First-principles data

When a Zn atom (bonded to 4 O and 1 H; to 4 O without the defect; 2.09 Å from the defect) at interstitial H (charge -1; as H on metal; nearest metals In at 1.8 Å, Zn at 1.9 Å, Zn at 2.1 Å, In at 2.9 Å and In at 2.9 Å) in amorphous indium zinc oxide with an atomic In:Zn ratio of 1:2 is calculated with r2SCAN (remark: such values missed their lab check; a learned potential made the glass; usually not the lowest form at this charge), the ⁶⁷Zn quadrupolar coupling constant C_Q is -14.3 MHz and the quadrupolar asymmetry parameter ηQ is 0.85.
We ran r2SCAN with semicore states on a Zn atom (bonded to 4 O at 1.88 to 2.37 Å) in amorphous gallium zinc oxide with an atomic Ga:Zn ratio of 2:1 (undefected host, quenched structure no. 5) (remark: such values missed their lab check; a learned potential made the glass) and found that its ⁶⁷Zn quadrupolar coupling constant C_Q is 39.7 MHz.
When a Zn atom (bonded to 4 O; 3.30 Å from the defect) at an O vacancy with one H 2.3 Å away (charge -1; as H on metal; the missing O was bonded to 2 In and 2 Zn; the metals nearest to the vacant site are Zn at 1.6 Å, In at 1.8 Å, Zn at 1.9 Å, In at 2.3 Å and Ga at 3.4 Å) in amorphous InGaZnO4 (cooled at 270 K/ps) is calculated with HSE06 on r2SCAN geometries (remark: such values missed their lab check; a learned potential made the glass; it may ionize in a larger cell; metals trap two of the electrons, and in HSE06 such forms are almost never as stable as charge +1), the ⁶⁷Zn quadrupolar coupling constant C_Q is 24.1 MHz.
When a Zn atom (bonded to 4 O; 3.83 Å from the defect) at an O vacancy (charge 0; the missing O was bonded to 1 In and 2 Zn; nearest metals Zn at 1.2 Å, In at 1.8 Å, Zn at 2.5 Å, Zn at 3.3 Å and Zn at 3.3 Å) in amorphous In-Ga-Zn oxide (In:Ga:Zn = 2:1:3) is calculated with r2SCAN (remark: such values missed their lab check; a learned potential made the glass), the ⁶⁷Zn quadrupolar coupling constant C_Q is 25.0 MHz and the quadrupolar asymmetry parameter ηQ is 0.55.
When a Zn atom (neighbours O at 1.99, 2.00 and 2.06 Å; H at 1.66 Å; nearest metal Zn at 2.91 Å; 1.66 Å from the defect) at an O vacancy with one H 2.2 Å away (charge -1; as H on metal; the missing O was bonded to 2 In and 1 Zn; the metals nearest to the vacant site are Zn at 1.7 Å, In at 1.7 Å, In at 1.9 Å, Zn at 3.1 Å and Zn at 3.5 Å) in amorphous In-Zn oxide (In:Zn = 1:1) is calculated with HSE06 on r2SCAN geometries (remark: such values missed their lab check; a learned potential made the glass; it may ionize in a larger cell; metals trap two of the electrons, and in HSE06 such forms are almost never as stable as charge +1), the ⁶⁷Zn quadrupolar coupling constant C_Q is 12.0 MHz and the quadrupolar asymmetry parameter ηQ is 0.71.
When a Zn atom (bonded to 3 O; to 4 O without the defect; 1.73 Å from the defect) at an O vacancy with one H 3.5 Å away (charge -1; as H on metal; the missing O was bonded to 2 In and 1 Zn; the metals nearest to the vacant site are In at 1.6 Å, Zn at 1.7 Å, Zn at 1.8 Å, In at 3.6 Å and Zn at 4.0 Å) in amorphous multicomponent oxide with In, Ga and Zn cations in a mole ratio of 2:1:2 is calculated with r2SCAN (remark: such values missed their lab check; a learned potential made the glass; metals trap two of the electrons, and in HSE06 such forms are almost never as stable as charge +1), the ⁶⁷Zn quadrupolar coupling constant C_Q is -19.7 MHz and the quadrupolar asymmetry parameter ηQ is 0.64.
We ran LAK on r2SCAN geometries on a Zn atom (bonded to 4 O; to 5 O without the defect; 3.90 Å from the defect) at an O vacancy (charge 0; the missing O was bonded to 4 Zn; nearest metals Zn at 1.5 Å, Zn at 1.7 Å, Zn at 2.4 Å, Zn at 2.9 Å and Zn at 3.0 Å) in amorphous gallium zinc oxide with an atomic Ga:Zn ratio of 1:5 (remark: such values missed their lab check; a learned potential made the glass; includes a lasting rearrangement of the glass; the sign means little, as η is near 1) and found that its ⁶⁷Zn quadrupolar coupling constant C_Q is 23.8 MHz.
We ran HSE06 on r2SCAN geometries on a Zn atom (bonded to 4 O; 3.60 Å from the defect) at an O vacancy holding two H (charge 0; as two H on metals; the missing O was bonded to 2 In and 2 Zn; nearest metals Zn at 1.9 Å, In at 2.2 Å, In at 2.5 Å, Zn at 2.7 Å and Zn at 3.6 Å) in amorphous indium zinc oxide with an atomic In:Zn ratio of 1:5 (remark: such values missed their lab check; a learned potential made the glass) and found that its ⁶⁷Zn quadrupolar coupling constant C_Q is 13.6 MHz.
We ran LAK on r2SCAN geometries on a Zn atom (bonded to 4 O; 3.23 Å from the defect) at an O vacancy with one H 2.4 Å away (charge -1; as H on metal; the missing O was bonded to 1 Ga and 2 Zn; the metals nearest to the vacant site are Ga at 1.4 Å, Zn at 1.6 Å, Zn at 1.7 Å, Ga at 3.3 Å and Ga at 3.4 Å) in amorphous gallium zinc oxide with an atomic Ga:Zn ratio of 1:1 (remark: such values missed their lab check; a learned potential made the glass; metals trap two of the electrons) and found that its ⁶⁷Zn quadrupolar coupling constant C_Q is 19.1 MHz.
We ran HSE06 on r2SCAN geometries on a Zn atom (bonded to 4 O; 3.38 Å from the defect) at an O vacancy holding two H (charge +2; as one H on metal and a hydroxyl; the missing O was bonded to 4 Zn; nearest metals Zn at 1.8 Å, Zn at 1.9 Å, Zn at 2.1 Å, Zn at 2.4 Å and Zn at 3.4 Å) in amorphous Ga-Zn oxide (Ga:Zn = 1:2) (remark: such values missed their lab check; a learned potential made the glass; the sign means little, as η is near 1) and found that its ⁶⁷Zn quadrupolar coupling constant C_Q is 16.1 MHz.
When a Zn atom (bonded to 4 O at 1.95 to 2.07 Å) in amorphous multicomponent oxide with In, Ga and Zn cations in a mole ratio of 1:1:4 (undefected host, quenched structure no. 6) is calculated with LAK on r2SCAN geometries (remark: such values missed their lab check; a learned potential made the glass; the sign means little, as η is near 1), the ⁶⁷Zn quadrupolar coupling constant C_Q is 12.9 MHz.
We ran LAK on r2SCAN geometries on a Zn atom (bonded to 4 O at 1.95 to 1.98 Å) in amorphous indium zinc oxide with an atomic In:Zn ratio of 1:3 (undefected host, quenched structure no. 5) (remark: such values missed their lab check; a learned potential made the glass) and found that its ⁶⁷Zn quadrupolar coupling constant C_Q is -10.8 MHz.
We ran r2SCAN on a Zn atom (bonded to 4 O; 3.16 Å from the defect) at an O vacancy holding two H (charge 0; as two H on metals; the missing O was bonded to 2 In and 1 Ga; nearest metals Ga at 2.0 Å, In at 2.0 Å, In at 2.2 Å, Ga at 3.2 Å and Ga at 3.4 Å) in amorphous multicomponent oxide with In, Ga and Zn cations in a mole ratio of 3:2:1 (remark: such values missed their lab check; a learned potential made the glass) and found that its ⁶⁷Zn quadrupolar coupling constant C_Q is 23.5 MHz and its quadrupolar asymmetry parameter ηQ is 0.01.